With rev-vdW-DF2, we obtain for BCl3 adsorbed on Rh(211) an adsorption-induced change in zero-point energy of -0.01 eV, a q_ads (Bader) of -0.32 e, a Δφ on adsorption at 1.07 nm² per adsorbate of -0.05 eV and a maximum harmonic vibrational wavenumber of the adsorbate of 620 cm-1.
With rev-vdW-DF2, we obtain for SiF2 adsorbed on Mo(111) an adsorption-induced change in zero-point energy of 0.03 eV, a q_ads (Bader) of -0.79 e, a Δφ on adsorption at 1.2 nm² per adsorbate of 0.26 eV and a maximum harmonic vibrational wavenumber of the adsorbate of 564 cm-1.
With rev-vdW-DF2, we obtain for AlH3 adsorbed on the Al-terminated (110) surface of γ-TiAl an adsorption-induced change in zero-point energy of 0.06 eV, a q_ads (Bader) of -1.21 e, a Δφ on adsorption at 1.37 nm² per adsorbate of 0.14 eV and a maximum harmonic vibrational wavenumber of the adsorbate of 1831 cm-1.
With rev-vdW-DF2, we obtain for Ru(CH2CHCHCH2)(CO)3 on Ru(0001) an adsorption-induced change in zero-point energy of -0.14 eV, a q_ads (Bader) of -1.12 e, a Δφ on adsorption at 1.59 nm² per adsorbate of -0.22 eV and a maximum harmonic vibrational wavenumber of the adsorbate of 3112 cm-1.